First-principles data

According to GFN1-xTB (tight binding), Ga3P2As [P3m1] (+5.4% [1-100]/[0001] shear strain) has a strain energy of 6.748 meV/atom and a shear stress τ of 1.791 GPa.

According to SevenNet-l3i5+D3(BJ) (machine-learned potential), GaIn3Te2Se2 [P3m1] (+1.6% [11-20] uniaxial strain) has a strain energy of 0.778 meV/atom and a uniaxial normal stress (compression negative) of 0.496 GPa.

At the PET-OMat-S (machine-learned potential) level, Be5Pd [F-43m] (-1% biaxial strain in the (110) plane) shows a strain energy of 2.035 meV/atom and an average in-plane stress (σxx + σyy)/2 (tensile > 0) of -3.716 GPa.

According to PET-MAD-S 1.6 (machine-learned potential), rocksalt lanthanum arsenide [Fm-3m] (-1% biaxial strain parallel to (110)) has a strain energy of 2.504 meV/atom and an average in-plane stress (σxx + σyy)/2 (tensile > 0) of -1.376 GPa.

According to DFT-LDA, Ga2TeSe [P3m1] (+0.8% biaxial strain in the (0001) plane) has a strain energy of 0.939 meV/atom and an average in-plane stress (σxx + σyy)/2 (tensile > 0) of 0.772 GPa.

According to PET-OMAD-S (machine-learned potential), a sheet of WMoS4 (+1% biaxial strain in its plane) has a strain energy of 3.076 meV/atom and an average in-plane stress (tensile positive) of 1.700 N/m.

According to TPSS, AlGaNP [Pmm2] (uniaxial [100] strain of +1%, laterally clamped) (remark: doubtful: it includes the strain energy of another functional's geometry) has a strain energy of 2.646 meV/atom.

According to rVV10, Ge4SSe2Te [Pm] (+1.5% biaxial strain in the (001) plane) has a strain energy of 2.697 meV/atom and an average in-plane stress (σxx + σyy)/2 (tensile > 0) of 1.077 GPa.

According to PET-OMat-S (machine-learned potential), Hf2Zr2CN3 [R-3m] (+3% biaxial strain in the (0001) plane) has a strain energy of 29.22 meV/atom and an average in-plane stress (σxx + σyy)/2 (tensile > 0) of 12.65 GPa.

According to rigid-ion Morse (force field), zinc metastannate (ZnSnO3) [C2/m] (-2% [010] uniaxial strain) has a strain energy of 3.759 meV/atom and a uniaxial normal stress (compression negative) of -5.008 GPa.

At the PET-OMAD-S (machine-learned potential) level, Cd2SnSe3 [I4/mmm] (+1.2% biaxial strain parallel to (100)) shows a strain energy of 2.031 meV/atom and an average in-plane stress (σxx + σyy)/2 (tensile > 0) of 1.148 GPa.

According to GGA-PBE, Al4GaP4Sb [Cm] (-3% biaxial strain in the (001) plane) has a strain energy of 16.58 meV/atom and an average in-plane stress (σxx + σyy)/2 (tensile > 0) of -4.031 GPa.